crystal  symmetry  theory  average distance from the Zn site to its 6 nearest neighbors [Å]
Zn4HfSnO8  P2/m  PBE  2.347